DFT results

Crystal	Case	Functional	Remark	Percolation threshold energy for long-range hopping above the most stable site, charge state +1 [eV]
interstitial H in a-InGaZnO4 at a reduced density of 5.24 g/cm³	168-atom supercell, sample 3	DD-PBE0	a learned potential made the glass; the activation energy is too high, to judge by measurements	1.30